{"formula": "dried amorphous SiO2, with strained, exposed Si and 1.4 free OH per nm²", "case": "reaction SiH4 → SiH3* + H* (opening one of the surface's Si-O bonds), 1.45 nm² cell", "xc": "ωB97M-V//r2SCAN+rVV10", "remark": "r2SCAN+rVV10 missed its lab check on barriers; one patch of a glass that a learned potential made; the slab has a lower form", "activation barrier (from the adsorbed state) [eV]": 0.44, "transition-state energy (relative to the separated reactants) [eV]": 0.10}
{"formula": "Cl-covered Si(001)-2×1, strained by +3.0% in its plane", "case": "reaction H(g) + Cl* → HCl(g) (abstraction by a radical) at a surface Si atom, 2.51 nm² cell", "xc": "r2SCAN+rVV10", "remark": "this method missed its lab check on barriers", "activation barrier (from the adsorbed state) [eV]": 0.25, "transition-state energy (relative to the separated reactants) [eV]": 0.18, "reverse barrier (from the adsorbed products) [eV]": 0.77, "overall barrier (largest rise from any state to a later one, desorption included) [eV]": 0.25}
{"formula": "Si0.5Ge0.5(100), with OH on each dimer's Si and H on its Ge, on alternate sides of the row", "case": "reaction O-H* + MoO2Cl2 → O-MoO2Cl* + HCl (first ligand exchange), surface cell area 1.22 nm²", "xc": "RPBE//r2SCAN+rVV10", "remark": "r2SCAN+rVV10 missed its lab check on barriers; one random arrangement of the alloy", "activation barrier (from the adsorbed state) [eV]": 0.58, "transition-state energy (relative to the separated reactants) [eV]": 0.80, "reverse barrier (from the adsorbed products) [eV]": 0.79, "overall barrier (largest rise from any state to a later one, desorption included) [eV]": 0.80}
{"formula": "bare β-phase Si3N4 (0001) surface", "case": "reaction HfCl3* → HfCl2* + Cl* (further dissociation; following HfCl4 → HfCl3* + Cl*; the grafted Hf is bonded to three N of the surface), surface cell area 1.50 nm²", "xc": "r2SCAN+rVV10", "remark": "not checked against measurements", "activation barrier [eV]": 0.69, "reverse barrier [eV]": 0.16}